- Sr6Zn5Al (P2/m), Sn substituting for Al, 1 in 4: DFT (PBEsol) density of states N(E) averaged over approximately EF ± 0.4 eV 0.663 states/eV per atom
- Pt₂PdAl (No. 127), neutral Pt on the Pd site, 32-atom simulation cell: DFT (r2SCAN) density of states N(E) averaged over approximately EF ± 0.4 eV 0.586 states/eV per atom
- Pt₂Co₂SiGe (No. 99), Ni-on-Co substitution, x_Ni = 25%: DFT (PBEsol) density of states N(E) averaged over approximately EF ± 0.4 eV 0.737 states/eV per atom
- La₄Ir₃Cu (No. 25): hybrid DFT (HSE06) density of states N(E) averaged over approximately EF ± 0.4 eV 0.474 states/eV per atom
- MgScSe₂ (No. 164), Cl-on-Se substitution (next to 3 Mg and 3 Sc), site fraction 1/18: rMS-RPBEl density of states N(E) averaged over approximately EF ± 0.4 eV 0.385 states/eV per atom
- Zr₄Ti₃N₇ (No. 2): HISS density of states N(E) averaged over approximately EF ± 0.4 eV 0.286 states/eV per atom
- HfZr₃N₄ (No. 123), F-on-N substitution (next to 6 Zr), site fraction 1/16: hybrid DFT (HSE06) density of states N(E) averaged over approximately EF ± 0.4 eV 0.300 states/eV per atom
- La₂Ni₂GeSi (No. 99): r²SCAN+rVV10 density of states N(E) averaged over approximately EF ± 0.4 eV 0.735 states/eV per atom
- Y₄Ir₇Ge₆ (No. 229): DFT (PBEsol) density of states N(E) averaged over approximately EF ± 0.4 eV 0.385 states/eV per atom
- Ti₃WAl₂ (No. 123), Mo-on-W substitution, site fraction 1/4: DFT (PBEsol) density of states N(E) averaged over approximately EF ± 0.4 eV 0.728 states/eV per atom
- TiMoSiGe (No. 25), Al-on-Ge substitution, site fraction 1/8: DFT (LDA) density of states N(E) averaged over approximately EF ± 0.4 eV 0.665 states/eV per atom
- Zr₂InGa₂ (No. 127), Si-on-Ga substitution, x_Si = 25%: DFT (r2SCAN) density of states N(E) averaged over approximately EF ± 0.4 eV 0.551 states/eV per atom
- In6GaBi (P4/mmm): PBEsol+D3 density of states N(E) averaged over approximately EF ± 0.4 eV 0.464 states/eV per atom
- Pt₂PdSi₄ (No. 166): DFT (r2SCAN) density of states N(E) averaged over approximately EF ± 0.4 eV 0.293 states/eV per atom
- Y₄CSeS₂ (No. 10), P-on-Se substitution, x_P = 16.7%: DFT (PBEsol) density of states N(E) averaged over approximately EF ± 0.4 eV 0.273 states/eV per atom
- GaBSb₂ (No. 160), neutral Sb vacancy defect (next to 1 B and 3 Ga), 28-atom simulation cell: TPSS density of states N(E) averaged over approximately EF ± 0.4 eV 0.199 states/eV per atom
- In3BiTe4 (Pmmn): DFT (r2SCAN) density of states N(E) averaged over approximately EF ± 0.4 eV 0.449 states/eV per atom
- WAl5 (P6322), As substituting for Al (site 2 of 3), 1 in 40: N12 density of states N(E) averaged over approximately EF ± 0.4 eV 0.225 states/eV per atom
- Ca4Ir (Pm-3m), Fe substituting for Ir, 1 in 8: HISS density of states N(E) averaged over approximately EF ± 0.4 eV 0.500 states/eV per atom, degree of spin polarisation around EF -0.36 %, largest local magnetic moment (spin contribution) 3.023 μB
- ScZrCu₁₀ (No. 47), neutral Cu vacancy defect (site 1 of 5), 24-atom simulation cell: optPBE-vdW density of states N(E) averaged over approximately EF ± 0.4 eV 0.645 states/eV per atom
- TaMo₄S₆Se₄ (No. 8), P-on-Se substitution (site 2 of 4), site fraction 1/8: DFT (r2SCAN) density of states N(E) averaged over approximately EF ± 0.4 eV 0.290 states/eV per atom
- Fr₂WF₆ (No. 225): DFT (PBEsol) (remark: doubtful: the average over energy may be far from the value at the Fermi level itself, and can even change the other way) density of states N(E) averaged over approximately EF ± 0.4 eV 0.934 states/eV per atom
- TaNbMo₂S₈ (No. 25), Fe-on-Nb substitution, site fraction 1/4: BEEF-vdW density of states N(E) averaged over approximately EF ± 0.4 eV 0.267 states/eV per atom
- Ce₄Cu₃PtIn₂ (No. 38): HSE12s (remark: doubtful: the average over energy may be far from the value at the Fermi level itself, and can even change the other way) density of states N(E) averaged over approximately EF ± 0.4 eV 1.241 states/eV per atom
- TaMo6 (R-3): HISS density of states N(E) averaged over approximately EF ± 0.4 eV 0.375 states/eV per atom
- TiTaSe₄ (No. 2): mBEEF density of states N(E) averaged over approximately EF ± 0.4 eV 0.454 states/eV per atom
- Co₅NiS₈ (No. 119), neutral Co vacancy defect (6-fold site), 28-atom simulation cell: DFT (PBEsol) density of states N(E) averaged over approximately EF ± 0.4 eV 0.597 states/eV per atom
- La2MnAuN (P4/mmm): r²SCAN+rVV10 density of states N(E) averaged over approximately EF ± 0.4 eV 0.648 states/eV per atom, degree of spin polarisation around EF -8.80 %, largest local magnetic moment (spin contribution) 3.408 μB
- Hf₅MoN₆ (No. 189): DFT (PBEsol) density of states N(E) averaged over approximately EF ± 0.4 eV 0.341 states/eV per atom, GH 161.0 GPa, Hill Young's modulus EH 406.7 GPa, elastic constant C11 537.0 GPa, elastic constant C12 157.5 GPa, elastic constant C13 155.0 GPa
- Cu₂SiTe₄ (No. 121), neutral Si vacancy defect, 35-atom simulation cell: DFT (r2SCAN) density of states N(E) averaged over approximately EF ± 0.4 eV 0.647 states/eV per atom
- TiAl₃ (No. 139), Hf-on-Ti substitution (site 1 of 2), x_Hf = 25%: AM05 density of states N(E) averaged over approximately EF ± 0.4 eV 0.366 states/eV per atom
- Nb₃W₂Mo (No. 123): N12 density of states N(E) averaged over approximately EF ± 0.4 eV 0.734 states/eV per atom